We ran r2SCAN+rVV10 with PBEsol's Born charges and ε∞ on an anatase TiO₂ supercell of 12 formula units with 2 Ti replaced by Nd and 1 O vacancy (energetically most favorable arrangement found, stress-free cell (P1), referred to ideal anatase axes with a ≤ b, mechanically clamped single-domain response at 0 K) (remark: this method missed its lab check; the anatase cell is partly reconstructed) and found that its ε_r along a between E = −1 and +1 MV/cm is 29.6, its induced polarization P_ind (1 MV/cm, E ∥ a, stiffer sense) is 2.52 μC/cm2, its capacitive energy density at an a-axis electric field of 1 MV/cm with the stiffer polarity is 1.26 J/cm³, its electric-field-induced polarisation at 1 MV/cm along the softer of the ±a directions is 2.55 μC/cm2 and its energy storage density at 1 MV/cm along the a axis, in the softer sense is 1.28 J/cm³.

We ran PBE0-D3(BJ)//ωB97X-D3(BJ) on gaseous SiH3(dmp) (name: (3-dimethylaminopropyl)silane) (remark: not checked against measurements) and found that its vertical ionization potential is 8.17 eV and its ionization energy (adiabatic, cation rearranged) is 7.46 eV.

We ran scalar-relativistic MP2 on a pair of neutral Cr and Tl atoms in vacuum (state: lowest found, energy reference: free atoms) (remark: not checked against measurements; lacks spin-orbit coupling, which matters here; less sure, as one determinant describes the pair poorly) and found that its interaction energy at a separation of 1.5 Å is 24.91 eV.

We ran a collision-limit estimate on ωB97M-V//PBE0-D3(BJ) with Lindemann falloff on the gas-phase reaction ZrCp2Cl2 → ZrCpCl2 + Cp (remark: not checked against measurements) and found that its common logarithm of an upper bound to k in s⁻¹ at 300 °C, N₂ bath gas at 100 Pa is -12.6.

When a substitutional aluminum dopant (Al(C)) in cubic diamond (C) (charge +1, spin 1, about C3v symmetry, nucleus: C with 4 C at 1.53 to 1.54 Å, 3.73 Å from the atom with the most spin, mean of 6 alike) is calculated with HSE06 (remark: probably depends on the cell's size), the ¹³C hyperfine tensor eigenvalue with the smallest absolute value is 0.11 MHz, the A(¹³C) principal value (second largest in magnitude) is 0.24 MHz, the largest-magnitude principal component of the carbon-13 HFC tensor is 2.98 MHz and the core-polarization contribution to the ¹³C isotropic hyperfine coupling constant is -0.89 MHz.

We ran r2SCAN on a Ga atom (bonded to 5 O; 2.44 Å from the defect) at interstitial H (charge +1; as a hydroxyl; nearest metals Ga at 2.4 Å, Ga at 2.5 Å, Ga at 3.0 Å, Ga at 3.3 Å and Ga at 3.4 Å) in amorphous Ga₂O₃ (a-Ga₂O₃) (remark: such values missed their lab check; a learned potential made the glass) and found that its ⁷¹Ga NMR quadrupolar coupling parameter C_Q is 11.8 MHz and its EFG asymmetry parameter η is 0.80.

We ran PBEsol with a finer k-mesh on r2SCAN+rVV10 geometries on a tetragonal PbZr₀.₅Ti₀.₅O₃(001) film (space group P4mm) between two short-circuited SrO-terminated SrMoO₃(001) electrodes (17 cation planes thick, ending in (Zr,Ti)O2, ordered alloy, cubic perovskite SrMoO3 strained to fit the film, abrupt single-domain model) (remark: the same calculation in r2SCAN+rVV10 missed its lab check; carriers spilled into the film in r2SCAN+rVV10, so barriers and fields reflect a pinned band edge, not the interface; includes any change in the interface's bonding) and found that its change in electron Schottky barrier height on polarization reversal (P away from minus toward the electrode) is 1.45 eV.

When the electron-impact fragmentation of BF₃(OH₂) gas into the anion BF₃⁻ and the cation H₂O⁺ is calculated with B2GP-PLYP-D3(BJ)//ωB97X-D3(BJ) (remark: not checked against measurements), the 0 K thermochemical limit for the reaction is 13.35 eV.

When the gas-phase reaction Al(N(CH3)2)I2 → AlHI2 + CH3NCH2 is calculated with RPBE//PBE0-D3(BJ) (remark: not checked against measurements), the enthalpy change for the reaction at 298 K is 141.3 kJ mol⁻¹.

When the reaction In(CH3)3(g) + H* → In(CH3)2* + CH4(g) (exchange with a surface group; the molecule's C atom bonds to the surface group's H atom, and the rest of the molecule stays on the surface) at a surface N atom on H-passivated GaN(0001̄) (fractional H surface coverage 0.75, slab supercell with 1.05 nm² surface area per side) is calculated with r2SCAN+rVV10 (remark: not checked against measurements), the E_a from the adsorbed state is 1.34 eV, the apparent activation energy (TS relative to the separated reactants) is -0.46 eV and the reverse reaction barrier relative to the adsorbed product state is 1.07 eV.

When the reaction Rh(acac)(cod)* + O* → Rh(cyclo[CH2CH2CHCHCH2CHCHCH])(acac)* + OH* on Rh(111) (acac: acetylacetonate, cod: 1,5-cyclooctadiene) is calculated with RPBE//rev-vdW-DF2, the activation energy relative to the separately adsorbed reactants is 2.07 eV.

We ran r2SCAN on an O atom (bonded to 1 Ga and 2 Zn; 3.33 Å from the defect) at interstitial H (charge +1; as a hydroxyl; nearest metals Ga at 2.4 Å, Zn at 2.5 Å, Zn at 2.7 Å, Zn at 2.7 Å and Zn at 3.2 Å) in low-density a-InGaZnO₄ model with ρ = 4.75 g·cm⁻³ (remark: such values missed their lab check; a learned potential made the glass) and found that its ¹⁷O C_Q is 5.55 MHz and its EFG asymmetry parameter η is 0.45.